Computed values

A (100) slab of Br3 K1 Sn1 in No. 63 (4.3 Å film) was studied in PBEsol, where its surface energy per unit area equals 0.12 J/m2.
A (110) slab of Ru3 Ta5 in No. 123 (11.2 Å film) was studied in HISS (remark: doubtful: it includes the strain energy of another functional's geometry), where its surface energy per unit area equals 2.70 J/m2.
The (010) surface of ZrTiSiGe in Pm (12.9 Å film) was studied in PET-OMat-S (machine-learned potential), where its surface energy per unit area equals 1.56 J/m2.
The (11-20) surface of MgCuS2 in P3m1 (3.8 Å film) was studied in r2SCAN, where its surface energy per unit area equals 0.41 J/m2.